Calculated properties

Within SevenNet-0 (machine-learned potential), Mg$_2$GeSiO$_6$ (R3) is found to have an E$_f$ of -2.44 eV/atom.
AlTiNbC (P3m1) was studied in DFT-LDA (remark: doubtful: it includes the strain energy of another functional's geometry), where its E$_f$ equals -0.71 eV/atom.
NbSc$_2$SbO$_8$ (Cm) was studied in MACE-MPA-0 (machine-learned potential), where its E$_f$ equals -2.81 eV/atom.
Within RPBE, Ni$_4$MnCo$_2$Fe (P$\bar{4}$m2) is found to have an E$_f$ of -0.07 eV/atom.